Simulation summary

Q: What does r2SCAN+rVV10 give for one Rh atom on a free-standing pristine PtSe₂ monolayer with the octahedral 1T structure (remark: not checked against measurements; may not be converged; a trap on the path costs more to leave)?
A: The ΔE‡ for passage through the sheet, relative to the landing site is 1.36 eV.

Q: What does RPBE on r2SCAN+rVV10 geometries give for one Ti atom on free-standing monolayer 1H-WSe2 with a vacancy of one W and all its six Se neighbours (remark: not checked against measurements; may not be converged; the empty opening is metastable; leaving the opening costs more)?
A: The ΔE‡ for passage through the sheet, relative to the landing site is 0.19 eV.

Q: What does RPBE on r2SCAN+rVV10 geometries give for one niobium adatom on free-standing graphene bearing a Stone-Wales defect (remark: not checked against measurements)?
A: The ΔE‡ for passage through the sheet, relative to the landing site is 3.51 eV.

Q: What does HSE06+rVV10 on r2SCAN+rVV10 geometries give for one Ga atom on a free-standing pristine SnS₂ monolayer with the octahedral 1T structure (remark: not checked against measurements; a trap on the path costs more to leave)?
A: The ΔE‡ for passage through the sheet, relative to the landing site is 2.88 eV.

Task: estimate the HSE06+rVV10 on r2SCAN+rVV10 geometries result for Cs adatom on a free-standing 1H-WSe₂ monolayer containing a single top-layer Se vacancy (remark: not checked against measurements).
Answer: E_a for penetration of the sheet from above, from the landing site 10.17 eV and energy barrier for penetration through the sheet from below, measured from the landing site 9.62 eV

Q: What does r2SCAN+rVV10 give for Na adatom on free-standing DV-graphene (remark: not checked against measurements)?
A: The ΔE‡ for passage through the sheet, relative to the landing site is 4.07 eV.

Task: estimate the rev-vdW-DF2 on r2SCAN+rVV10 geometries result for Ti adatom on a free-standing 1T-TiS₂ monolayer with a nearest-neighbour S divacancy across the layer, one vacancy in the top and one in the bottom face (remark: not checked against measurements; the empty opening is metastable; a trap on the path costs more to leave).
Answer: ΔE‡ for passage through the sheet, relative to the landing site 0.62 eV

Task: estimate the r2SCAN+rVV10 result for one In atom on free-standing monolayer 1T-TiS2 with two S vacancies, one in each face and as close as they can be (remark: not checked against measurements; the empty opening is metastable; assumes that the spin changes freely).
Answer: ΔE‡ for passage through the sheet, relative to the landing site 1.82 eV

Q: What does r2SCAN+rVV10 give for Cr adatom on free-standing h-BN monolayer containing a four-atom nanopore (one N and its three nearest neighbours) with one H attached to each of its 6 rim atoms (remark: not checked against measurements)?
A: The ΔE‡ for passage through the sheet, relative to the landing site is 1.11 eV.

Q: What does r2SCAN+rVV10 give for one Au atom on free-standing monolayer 1H-WSe2 with two neighbouring Se vacancies in the upper face (remark: not checked against measurements)?
A: The E_a for penetration of the sheet from above, from the landing site is 4.58 eV and the energy barrier for penetration through the sheet from below, measured from the landing site is 2.21 eV.

Q: What does rev-vdW-DF2 give for single scandium adatom on suspended monolayer NbS₂ (1H polytype) without defects (remark: not checked against measurements)?
A: The ΔE‡ for passage through the sheet, relative to the landing site is 3.77 eV.

Q: What does rev-vdW-DF2 on r2SCAN+rVV10 geometries give for one Pt adatom on unsupported graphene with a four-atom hole (a C and its three first neighbours) whose 6 dangling bonds are each passivated by one H (remark: not checked against measurements; an electronic state is unsure; leaving the opening costs more)?
A: The ΔE‡ for passage through the sheet, relative to the landing site is 0.84 eV.